Calculated properties

formula; case; method; remark; As-H distance at the transition state (a bond that the reaction forms) [Å]; arsenic–hydrogen separation in the transition state for the bond that breaks [Å]; arsenic–gallium separation in the transition state for the bond that breaks [Å]; transition-state imaginary frequency ν‡ (lower limit) [cm⁻¹]
bare GaAs(110) slab; "etch step *AsH2 + *AsH → *As + AsH3(g) (AsH3 forming from AsH2 and a neighbouring AsH; once the site has reacted with 3 HF), simulation box with 1.35 nm² in-plane area"; r²SCAN+rVV10; "the reference surface relaxed to a lower form; the saddle covers only a later part of the step"; 1.79; 1.88; 2.43; 859